First-principles data

Crystal & Space group & Theory & Result \\
\hline
Sn$_{6}$SiO$_{8}$ & P6$_{3}$mc, no. 186 & HSE06 & calculated least direct gap 2.54 eV; calculated band gap with spin-orbit coupling 2.52 eV \\
Zr5Sn3C & P63/mcm & r2SCAN & formation energy -0.8 eV per atom \\
Ca-In compound CaIn$_{2}$ & P6$_{3}$/mmc, no. 194 & r2SCAN & elongation of the equilibrium shape 1; flatness of the equilibrium shape 1.06; share of the equilibrium shape on its main form of face 53 %; mean surface energy of the equilibrium shape 0.81 J/m²; formation energy of a 5 nm particle -0.422 eV per atom; sphericity of the equilibrium shape 0.96 \\
Ba-Zn-Ga compound Ba$_{3}$Zn$_{2}$Ga & C2/c, no. 15 & PBEsol & volume 33 Å³ per atom \\